Computed values

* vitreous ZrO₂, one triplet O2 molecule, at one cell's bottleneck, in a ring of 4 Zr and 4 O atoms, centred 1.69 Å from the nearest atom of the undisturbed glass, closest contact O to O 2.18 Å: r2SCAN+rVV10 (remark: a learned potential made the glass; bonds of the glass change; the search can miss sites where the gas takes an electron or reacts; for the intact gas, which may also react with the glass; the gas is partly an ion, which semilocal DFT favours; some of the gas's spin passes to the glass; a lower path may be missing) length of the activated jump 5.2 Å, largest net host-atom displacement for the hop across the barrier 0.9 Å, E_m of that single hop from its higher-energy site (coarser settings) 1.86 eV, single-hop migration barrier from the deeper site (coarser settings) 2.12 eV